DFT results

According to r²SCAN+rVV10, Fd-3m LuIr<sub>2</sub>(100) grown on P4/nmm WO<sub>3</sub>(001) has a minimum interfacial distance of 2.10 Å and an interface dipole potential step ΔV of -2.60 eV. According to r²SCAN+rVV10, P-6m2 MoP(10-10) grown on Aea2 Si<sub>2</sub>CN<sub>4</sub>(100) has a minimum interfacial distance of 1.69 Å and an interface dipole potential step ΔV of 0.23 eV. According to r²SCAN+rVV10, P-3m1 Ta<sub>2</sub>C(01-11) grown on I-42d SiO<sub>2</sub>(100) has a minimum interfacial distance of 1.91 Å. At the r²SCAN+rVV10 level, P42/mnm TaO2(100) on C2/c BiO2(100) shows a minimum interfacial distance of 1.73 Å and an interface dipole potential step ΔV of -0.51 eV. At the r²SCAN+rVV10 level, I4<sub>1</sub>md TaP(001) grown on I-43d Sc<sub>4</sub>C<sub>3</sub>(100) shows a minimum interfacial distance of 1.93 Å. At the r²SCAN+rVV10 level, I4/mmm MoSi<sub>2</sub>(001) grown on F-43m GaP(110) shows a minimum interfacial distance of 2.28 Å and an interface dipole potential step ΔV of -0.29 eV. According to r²SCAN+rVV10, C2/c Y2MoO6(100) on P-4m2 Si3Ge(110) [diamond structure (100)] has a minimum interfacial distance of 1.64 Å and an interface dipole potential step ΔV of -0.49 eV. According to r²SCAN+rVV10, P6<sub>3</sub>/mmc Pt<sub>2</sub>B(0001) grown on Fm-3m SrTe(100) has a minimum interfacial distance of 2.68 Å and an interface dipole potential step ΔV of 2.36 eV.